Computed values

PET-MAD-S 1.6+D3(BJ) (machine-learned potential) predicts that As2Cu2KRb3 [#6] has a Hill shear modulus of 10.47 GPa, an E_Hill of 27.39 GPa, a ν (Hill average) of 0.308, a speed of sound (longitudinal, polycrystalline) of 3.050 km s⁻¹, a polycrystalline shear wave velocity of 1.605 km s⁻¹ and an elastic Debye temperature θ_D of 173.4 K.
PBEsol predicts that I4Li2Mg [#65] has a Hill shear modulus of 12.12 GPa, an E_Hill of 29.82 GPa, a ν (Hill average) of 0.230, a speed of sound (longitudinal, polycrystalline) of 2.809 km s⁻¹ and a polycrystalline shear wave velocity of 1.663 km s⁻¹.
SevenNet-0 (machine-learned potential) gives Au5Ir4Ni [#123] a Hill shear modulus of 33.04 GPa, an E_Hill of 93.90 GPa, a single-crystal elastic constant C11 of 278.0 GPa, a single-crystal elastic constant C12 of 155.5 GPa, a single-crystal elastic constant C13 of 179.2 GPa and a single-crystal elastic constant C33 of 213.8 GPa.
SevenNet-0 (machine-learned potential) gives CuO4Zn3 [#215] a Hill shear modulus of 27.96 GPa, an E_Hill of 78.45 GPa, a single-crystal elastic constant C11 of 150.4 GPa, a single-crystal elastic constant C12 of 126.9 GPa, a single-crystal elastic constant C44 of 49.21 GPa and a ν (Hill average) of 0.403.
PET-OMat-S+D3(BJ) (machine-learned potential) predicts that BiSbSe2Te [#166] has a Hill shear modulus of 19.50 GPa, an E_Hill of 49.87 GPa, a single-crystal elastic constant C11 of 69.54 GPa, a single-crystal elastic constant C12 of 23.25 GPa, a single-crystal elastic constant C13 of 27.76 GPa and a single-crystal elastic constant C33 of 46.48 GPa.
optB88-vdW predicts that GeCO4 [I-4] has a Hill shear modulus of 36.38 GPa, an E_Hill of 91.93 GPa, a single-crystal elastic constant C11 of 116.4 GPa, a single-crystal elastic constant C12 of 11.13 GPa, a single-crystal elastic constant C13 of 59.64 GPa and a single-crystal elastic constant C33 of 102.7 GPa.
SevenNet-l3i5 (machine-learned potential) predicts that CsY2F7 [Cmmm] has a Hill shear modulus of 28.18 GPa, an E_Hill of 72.89 GPa, a ν (Hill average) of 0.293, a speed of sound (longitudinal, polycrystalline) of 4.910 km s⁻¹, a polycrystalline shear wave velocity of 2.656 km s⁻¹ and an elastic Debye temperature θ_D of 334.0 K.
MACE-MPA-0 (machine-learned potential) predicts that Eu2In6Cd [P-3m1] has a Hill shear modulus of 13.19 GPa, an E_Hill of 35.46 GPa, a single-crystal elastic constant C11 of 54.93 GPa, a single-crystal elastic constant C12 of 28.77 GPa, a single-crystal elastic constant C13 of 28.39 GPa and a single-crystal elastic constant C33 of 59.61 GPa.
PET-OMat-S (machine-learned potential) gives Cu4P2Sc [#136] a Hill shear modulus of 57.58 GPa, an E_Hill of 150.5 GPa, a single-crystal elastic constant C11 of 201.3 GPa, a single-crystal elastic constant C12 of 93.04 GPa, a single-crystal elastic constant C13 of 89.76 GPa and a single-crystal elastic constant C33 of 221.5 GPa.
SevenNet-l3i5 (machine-learned potential) gives MnNi2Zr [#47] (remark: not the ground state) a Hill shear modulus of 51.30 GPa, an E_Hill of 140.3 GPa, a highest Γ-point phonon frequency of the simulation cell of 278.0 cm^-1, a ν (Hill average) of 0.367, a speed of sound (longitudinal, polycrystalline) of 5.545 km s⁻¹ and a polycrystalline shear wave velocity of 2.541 km s⁻¹.
WC predicts that AgAuCs2Te2 [#187] has a Hill shear modulus of 15.41 GPa, an E_Hill of 39.38 GPa, a single-crystal elastic constant C11 of 67.90 GPa, a single-crystal elastic constant C12 of 36.62 GPa, a single-crystal elastic constant C13 of 12.58 GPa and a single-crystal elastic constant C33 of 34.10 GPa.
rigid-ion Morse (force field) gives Ba3O5Sn [#215] (remark: doubtful: the cell is unstable against strain in DFT) a Hill shear modulus of 16.93 GPa, an E_Hill of 45.75 GPa, a single-crystal elastic constant C11 of 62.16 GPa, a single-crystal elastic constant C12 of 45.67 GPa, a single-crystal elastic constant C44 of 27.30 GPa and a ν (Hill average) of 0.351.
SevenNet-0 (machine-learned potential) predicts that Au5La [#216] has a Hill shear modulus of 15.18 GPa, an E_Hill of 43.45 GPa, a single-crystal elastic constant C11 of 118.9 GPa, a single-crystal elastic constant C12 of 97.65 GPa, a single-crystal elastic constant C44 of 19.26 GPa and a ν (Hill average) of 0.431.
PET-MAD-S 1.6 (machine-learned potential) predicts that Na2S4SnZn [#121] has a Hill shear modulus of 9.10 GPa, an E_Hill of 25.43 GPa, a single-crystal elastic constant C11 of 48.81 GPa, a single-crystal elastic constant C12 of 42.88 GPa, a single-crystal elastic constant C13 of 29.59 GPa and a single-crystal elastic constant C33 of 68.39 GPa.
GFN1-xTB (tight binding) gives C4MoV3 [#123] a Hill shear modulus of 117.1 GPa, an E_Hill of 301.1 GPa, a single-crystal elastic constant C11 of 395.9 GPa, a single-crystal elastic constant C12 of 176.3 GPa, a single-crystal elastic constant C13 of 127.2 GPa and a single-crystal elastic constant C33 of 455.0 GPa.
PET-OMat-S (machine-learned potential) predicts that As5Ga3In2 [#8] has a Hill shear modulus of 30.87 GPa, an E_Hill of 77.72 GPa, a ν (Hill average) of 0.259, a theoretical Vickers hardness (H_v, empirical model) of 4.662 GPa, a speed of sound (longitudinal, polycrystalline) of 4.278 km s⁻¹ and a polycrystalline shear wave velocity of 2.440 km s⁻¹.